Simulation summary

formula; space group; system; theory; remark; result
CuHf₂Zn; P4/mmm; -; DFT (PBEsol); -; ΔEf -0.1 eV atom⁻¹
Hf₄NO; Cmmm; on the lattice of Hf4CN; HSE06 hybrid DFT; -; DOS within ~0.2 eV of EF 0.333 states/eV per atom
Mo₃V₆W; Amm2; -; DFT (PBEsol); -; "polycrystalline longitudinal sound velocity 5.704 km s⁻¹; transverse sound velocity vt of the polycrystalline aggregate 2.365 km s⁻¹; θD^el 331.9 K"
I₆MgPb₂; C2/m; +1.5% uniaxial strain along [010]; HSE06+D3(BJ); -; calculated electronic band gap 3.1 eV
AsGa₄P₂Sb; P4̄2m; -; r2SCAN meta-GGA; -; ΔEf -0.4 eV atom⁻¹
SeTe₄Zn₅; I4̄; -; r2SCAN+rVV10; -; calculated Eg^dir 1.788 eV
CuPtZr₄; I422; -; DFT (PBEsol); without LO-TO splitting; highest phonon wavenumber at q = 0 (without LO–TO splitting) 243 cm-1
hcp In; -; -; PET-MAD-S 1.6 (machine-learned potential); -; maximum phonon frequency at Γ (simulation cell) 113.8 cm-1
orthorhombic Mo₂O₈Zr; -; -; PBEsol+U; -; calculated Eg^dir 3.454 eV
Cd4SSeTe2; P3m1; -; DFT (PBEsol); -; average volume per atom 30 Å³/atom
Ta2NbMo3; P4/mmm; -; DFT (PBEsol); -; average volume per atom 16 Å³/atom
AgCaNaS₄Sn; I4̄; -; r2SCAN meta-GGA; -; low-frequency dielectric constant 7
Hf₃Si₂; P4/mbm; +1% biaxial strain in the (001) plane, other dimensions held; vdW-DF-cx; -; calculated electronic band gap 0.0 eV
BaIn2Ga2; I4/mmm; at 6 GPa; DFT (PBEsol); -; lowest zone-center optical phonon frequency (negative if imaginary) 51.47 cm-1
CrVZr₂; R3̄m; -; DFT-LDA; -; "DOS within ~0.4 eV of EF 1.534 states/eV per atom; DOS spin polarization near EF -21.27 %; max. atomic spin moment ms 1.597 μ_B"
Ba₆GeO₂Sn; Fm3̄m; -; DFT (PBEsol); -; average volume per atom 31 Å³/atom
Cl₆LiRu; R3̄; -; DFT (PBEsol); "not the ground state; without LO-TO splitting"; highest phonon wavenumber at q = 0 (without LO–TO splitting) 349 cm-1
S₃Sc₂; R3̄c; +0.8% biaxial strain in the (11-20) plane; r2SCAN meta-GGA; -; out-of-plane strain normal to (112̄0) -0.771 %
GePt₂SiTi₂; R3m; -0.75% uniaxial strain along [0001]; TASK; -; calculated Eg^dir 1.618 eV
S₃SnZn; R3̄; -; MACE-MPA-0+D3(BJ) (machine-learned potential); without LO-TO splitting; highest phonon wavenumber at q = 0 (without LO–TO splitting) 347 cm-1
AlPdTi; P6₃/mmc; -; MACE-MPA-0 (machine-learned potential); -; lowest zone-center optical phonon frequency (negative if imaginary) 53.71 cm-1
Na2LiAu3C6; R32; -; HSE06 hybrid DFT; -; "c33 458.0 GPa; c44 2.52 GPa; maximum phonon frequency at Γ (simulation cell) 2070 cm-1; Poisson's ratio νH in the Hill approximation 0.294"
AgBMgO₃; P1̄; -; HSE06+BSE; -; 589 nm refractive index with excitonic contributions included 2.011
Ge₂MgP₄Zn; I4̄; -; PET-OMat-S (machine-learned potential); -; "c44 51.30 GPa; Poisson's ratio νH in the Hill approximation 0.259; polycrystalline longitudinal sound velocity 5.882 km s⁻¹; transverse sound velocity vt of the polycrystalline aggregate 3.355 km s⁻¹; θD^el 399.0 K"